Calculations on SrRh6Ge3Si (No. 187) with DFT (r2SCAN) yield an electron occupation of the 3p subshell per silicon atom of 2.6 and a centre of gravity of the occupied Si 3p states with respect to the Fermi energy of -4.54 eV.
With r2SCAN+rVV10, we obtain for C12H24Br2FeN24O6 (No. 2) an electron occupation of the 3d subshell per iron atom of 6.5, a VBM-referenced center of mass of the occupied Fe 3d partial DOS of -0.90 eV, an electron occupation of the 2p subshell per carbon atom of 2.2, a VBM-referenced center of mass of the occupied C 2p partial DOS of -6.68 eV, an electron occupation of the 2p subshell per oxygen atom of 5.0 and a VBM-referenced center of mass of the occupied O 2p partial DOS of -5.49 eV.